Within r2SCAN+rVV10, strontium-doped HfO2 in the polar Pca2_1 phase, Sr on 6.25% of cation sites with compensating V_O on 3.12% of O sites ((111) layer under equibiaxial strain of +2%, one Hf30Sr2O62 special quasi-random cell, domain-wall-free switching with interchange of spacer and polar sublayers) (remark: the polar phase is strongly distorted) is found to have a mean anion displacement relative to the cations of 0.360 Å and an effective charge per anion over the polarization reversal path of -1.96 e.

Within r2SCAN+rVV10, erbium-doped Hf0.5Zr0.5O2 in the polar Pca2_1 phase, Er on 6.25% of cation sites with compensating V_O on 1.56% of O sites ((111) film, -2% biaxial strain, Hf15Zr15Er2O63 SQS cell, homogeneous polarization switching via Pbcm with O crossing the cation planes) is found to have a mean anion displacement relative to the cations of 0.680 Å and an effective charge per anion over the polarization reversal path of -2.02 e.

Within r2SCAN+rVV10, zinc- and zirconium-codoped wurtzite GaN, with 16.7% and 16.7% of cation sites occupied, respectively ((0001) layer under equibiaxial strain of -2%, one Ga32Zn8Zr8N48 special quasi-random cell, domain-wall-free polarity inversion through the h-BN-like layered structure) is found to have a mean anion displacement relative to the cations of 1.328 Å and an effective charge per anion over the polarization reversal path of -2.90 e.

Within r2SCAN+rVV10, calcium-doped ZrO2 in the polar Pca2_1 phase, Ca on 6.25% of cation sites with compensating V_O on 3.12% of O sites ((001) layer under equibiaxial strain of +2%, one Zr30Ca2O62 special quasi-random cell, domain-wall-free switching with interchange of spacer and polar sublayers) (remark: the polar phase is strongly distorted) is found to have a mean anion displacement relative to the cations of 0.401 Å and an effective charge per anion over the polarization reversal path of -1.95 e.

Within r2SCAN+rVV10, Ba/Nb co-substituted Pca2₁ ZrO2 (Ba on 6.25% of cation sites, Nb on 12.5% of cation sites) (fully relaxed, one Zr26Nb4Ba2O64 SQS, uniform switching through the tetragonal P4_2/nmc structure) is found to have a mean anion displacement relative to the cations of 0.593 Å and an effective charge per anion over the polarization reversal path of -1.93 e.

polar orthorhombic ZrO2 (space group 29) with a cation-site Ce fraction of 6.25% ((001) film, +3% biaxial strain, Zr30Ce2O64 SQS cell, homogeneous polarization switching via Pbcm with O crossing the cation planes) was studied in r2SCAN+rVV10, where its mean anion displacement relative to the cations equals 0.791 Å and its effective charge per anion over the polarization reversal path equals -2.11 e.

indium-doped ZrO2 in the polar Pca2_1 phase, In on 6.25% of cation sites with compensating V_O on 1.56% of O sites ((111) layer under equibiaxial strain of -2%, one Zr30In2O63 special quasi-random cell, domain-wall-free switching with interchange of spacer and polar sublayers) was studied in r2SCAN+rVV10, where its mean anion displacement relative to the cations equals 0.562 Å and its effective charge per anion over the polarization reversal path equals -1.97 e.

zinc- and hafnium-codoped wurtzite GaN, with 16.7% and 16.7% of cation sites occupied, respectively ((0001) layer under equibiaxial strain of -2%, one Ga32Zn8Hf8N48 special quasi-random cell, domain-wall-free polarity inversion through the h-BN-like layered structure) was studied in r2SCAN+rVV10, where its mean anion displacement relative to the cations equals 1.336 Å and its effective charge per anion over the polarization reversal path equals -2.91 e.

wurtzite Al0.67Sc0.33N with Zn on 4.17% of the cation sites and Hf on 4.17% of the cation sites (stress-free, one quasi-random Al28Sc16Hf2Zn2N48 cell, uniform polarization reversal through the layered hexagonal structure) was studied in r2SCAN+rVV10, where its mean anion displacement relative to the cations equals 1.014 Å and its effective charge per anion over the polarization reversal path equals -3.04 e.

Within r2SCAN+rVV10, Ba/Nb co-substituted Pca2₁ Hf0.5Zr0.5O2 (Ba on 6.25% of cation sites, Nb on 12.5% of cation sites) (cell relaxed to zero stress, single Hf13Zr13Nb4Ba2O64 SQS, all units switched together through Pbcm, oxygen penetrating the cation planes) is found to have a mean anion displacement relative to the cations of 0.653 Å and an effective charge per anion over the polarization reversal path of -2.06 e.

Ca/Nb co-substituted Pca2₁ ZrO2 (Ca on 6.25% of cation sites, Nb on 12.5% of cation sites) (cell relaxed to zero stress, single Zr26Nb4Ca2O64 SQS, all units switched together through Pbcm, oxygen penetrating the cation planes) was studied in r2SCAN+rVV10, where its mean anion displacement relative to the cations equals 0.718 Å and its effective charge per anion over the polarization reversal path equals -2.02 e.

Within r2SCAN+rVV10, polar orthorhombic (Pca21) Hf0.5Zr0.5O2 with Be on 3.12% of the cation sites and compensating vacancies on 1.56% of the O sites ((001) film at 0% biaxial strain, one quasi-random Zr16Hf15BeO63 cell, uniform polarization reversal with oxygen crossing the cation planes, through Pbcm) is found to have a mean anion displacement relative to the cations of 0.779 Å and an effective charge per anion over the polarization reversal path of -1.95 e.

Sr/Ta co-substituted Pca2₁ Hf0.5Zr0.5O2 (Sr on 6.25% of cation sites, Ta on 12.5% of cation sites) (unstressed, a single quasi-random Hf13Zr13Ta4Sr2O64 supercell, uniform P reversal in which polar and spacer layers trade places) was studied in r2SCAN+rVV10, where its mean anion displacement relative to the cations equals 0.538 Å and its effective charge per anion over the polarization reversal path equals -1.98 e.

Within r2SCAN+rVV10, lithium-doped Hf0.5Zr0.5O2 in the polar Pca2_1 phase, Li on 6.25% of cation sites with compensating V_O on 4.69% of O sites (fully relaxed, one Hf15Zr15Li2O61 SQS, uniform switching through the tetragonal P4_2/nmc structure) (remark: the polar phase is strongly distorted) is found to have a mean anion displacement relative to the cations of 0.413 Å and an effective charge per anion over the polarization reversal path of -1.98 e.

polar orthorhombic (Pca21) ZrO2 with Zn on 3.12% of the cation sites and compensating vacancies on 1.56% of the O sites ((001) film at 0% biaxial strain, one quasi-random Zr31ZnO63 cell, uniform polarization reversal with oxygen crossing the cation planes, through Pbcm) was studied in r2SCAN+rVV10, where its mean anion displacement relative to the cations equals 0.710 Å and its effective charge per anion over the polarization reversal path equals -2.00 e.

Within r2SCAN+rVV10, Mg/Nb co-substituted Pca2₁ ZrO2 (Mg on 3.12% of cation sites, Nb on 6.25% of cation sites) (unstressed, a single quasi-random Zr29Nb2MgO64 supercell, uniform P reversal in which polar and spacer layers trade places) is found to have a mean anion displacement relative to the cations of 0.564 Å and an effective charge per anion over the polarization reversal path of -1.98 e.

Within r2SCAN+rVV10, lanthanum-doped ZrO2 in the polar Pca2_1 phase, La on 6.25% of cation sites with compensating V_O on 1.56% of O sites (+2% biaxially strained (111) film, disorder represented by a single Zr30La2O63 SQS, concerted polarization flip along the tetragonal pathway) (remark: the tetragonal structure is distorted) is found to have a mean anion displacement relative to the cations of 0.448 Å and an effective charge per anion over the polarization reversal path of -1.95 e.

Within r2SCAN+rVV10, polar orthorhombic (Pca21) ZrO2 with Ca on 6.25% of the cation sites and W on 6.25% of the cation sites (stress-free, one quasi-random Zr28Ca2W2O64 cell, uniform polarization reversal through the tetragonal structure) is found to have a mean anion displacement relative to the cations of 0.561 Å and an effective charge per anion over the polarization reversal path of -1.98 e.

calcium- and silicon-codoped wurtzite AlN, with 16.7% and 16.7% of cation sites occupied, respectively ((0001) layer under equibiaxial strain of +3%, one Al32Ca8Si8N48 special quasi-random cell, domain-wall-free polarity inversion through the h-BN-like layered structure) was studied in r2SCAN+rVV10, where its mean anion displacement relative to the cations equals 1.067 Å and its effective charge per anion over the polarization reversal path equals -3.10 e.

Within r2SCAN+rVV10, gallium-doped ZrO2 in the polar Pca2_1 phase, Ga on 6.25% of cation sites with compensating V_O on 1.56% of O sites ((111) film, +1% biaxial strain, Zr30Ga2O63 SQS cell, homogeneous polarization switching via Pbcm with O crossing the cation planes) is found to have a mean anion displacement relative to the cations of 0.785 Å and an effective charge per anion over the polarization reversal path of -2.01 e.

magnesium-doped Hf0.5Zr0.5O2 in the polar Pca2_1 phase, Mg on 6.25% of cation sites with compensating V_O on 3.12% of O sites (-2% biaxially strained (111) film, disorder represented by a single Hf15Zr15Mg2O62 SQS, concerted polarization flip along the tetragonal pathway) was studied in r2SCAN+rVV10 (remark: the tetragonal structure is distorted), where its mean anion displacement relative to the cations equals 0.474 Å and its effective charge per anion over the polarization reversal path equals -1.97 e.

gallium- and lanthanum-codoped wurtzite AlN, with 8.33% and 8.33% of cation sites occupied, respectively (zero stress, single Al40Ga4La4N48 SQS, homogeneous polarization switching via the nonpolar h-BN-like phase) was studied in r2SCAN+rVV10, where its mean anion displacement relative to the cations equals 1.206 Å and its effective charge per anion over the polarization reversal path equals -2.96 e.

polar Pca2₁ Hf0.5Zr0.5O2 with cation-site La and anion-site H fractions of 3.12% and 1.56% respectively (cell relaxed to zero stress, single Zr16Hf15LaO63H SQS, all units switched together through Pbcm, oxygen penetrating the cation planes) was studied in r2SCAN+rVV10, where its mean anion displacement relative to the cations equals 0.703 Å and its effective charge per anion over the polarization reversal path equals -2.00 e.

Within r2SCAN+rVV10, polar Pca2₁ Hf0.5Zr0.5O2 with cation-site La and anion-site H fractions of 6.25% and 3.12% respectively (cell relaxed to zero stress, single Hf15Zr15La2O62H2 SQS, all units switched together through Pbcm, oxygen penetrating the cation planes) is found to have a mean anion displacement relative to the cations of 0.712 Å and an effective charge per anion over the polarization reversal path of -1.96 e.